At the PET-MAD-S 1.6 (machine-learned potential) level, BrCuFLi (R3m, no. 160) shows a GH of 7.19 GPa, a Hill-averaged Young's modulus of 20.18 GPa, a C11 of 42.65 GPa, a C12 of 35.63 GPa, a C13 of 22.35 GPa and a C33 of 64.95 GPa.
At the PET-OMat-S (machine-learned potential) level, the lithium yttrium sulfide LiYS2 (R-3m, no. 166) (fixed LiScS2 cell) shows an incompressibility of 80 GPa.
At the MACE-MPA-0 (machine-learned potential) level, As3C2Zr5 (R-3m, no. 166) shows a V/N of 17.2 Å³ per atom.
At the PBEsol level, ReMoO6 (P4/mmm) (-1% biaxial strain in the (001) plane) shows an ε⊥ (normal to the (001) plane) of 0.169 %.
At the PBEsol level, the rhodium silicide RhSi (P21/c, no. 14) (uniaxial [001] strain of -1.2%) (remark: doubtful: the average over energy may be far from the value at the Fermi level itself, and can even change the other way) shows an electronic density of states near the Fermi level (within about 0.2 eV) of 0.084 states/eV per atom.
At the PBE+D3 level, rock-salt InN (Fm-3m, no. 225) (relaxed from Cmcm) (remark: doubtful: it includes the strain energy of another functional's geometry) shows an E_form of 0.24 eV atom⁻¹. In experiments on InN (P63mc), the formation enthalpy is -4.8 kcal/mol (298 K).
According to PBEsol, the aluminum tantalum oxide AlTaO4 (Cmc21, no. 36) (+2.25% biaxial (001) strain at constant perpendicular cell length) (remark: doubtful) has an average electron effective mass of 2.09 m₀.
At the PBE level, ordered Ga0.5Al0.5P (P3m1, no. 156) shows a total (electronic + ionic) dielectric constant of 11.6.
According to PET-OMat-S+D3(BJ) (machine-learned potential), the silver bismuth selenide Ag3BiSe3 (R3c, no. 161) has an E_form of -0.13 eV atom⁻¹.
According to MACE-MPA-0 (machine-learned potential), BaSrZr2O6 (P4/mmm) has an E_form of -3.36 eV atom⁻¹.
At the HSE06@PBE level, Cd2SeTe (R3m) (-1% biaxial strain in the (0001) plane) shows a calculated Eg (direct) of 0.771 eV.
At the rev-vdW-DF2 level, C4Ge2Si3Sn3 (P3m1, no. 156) (uniaxial [1-100] strain of -1%) shows an electronic density of states near the Fermi level (within about 0.4 eV) of 0.151 states/eV per atom, a ΔE vs. the undeformed cell of 0.688 meV per atom and a tension-positive uniaxial stress of -1.444 GPa.